DFT results

* rutile SnO₂, osmium substitutional on tin (OsSn), charge +3, spin 1/2, about D2h symmetry, nucleus: Sn with 6 O at 2.03 to 2.18 Å, 3.24 Å from the atom with the most spin, mean of 2 alike: HSE06 hybrid DFT (remark: the isotropic part lacks core polarization) principal ¹¹⁹Sn hyperfine value (smallest in size) -451 MHz, principal ¹¹⁹Sn hyperfine value (middle in size) -454 MHz, principal ¹¹⁹Sn hyperfine value (largest in size) -531 MHz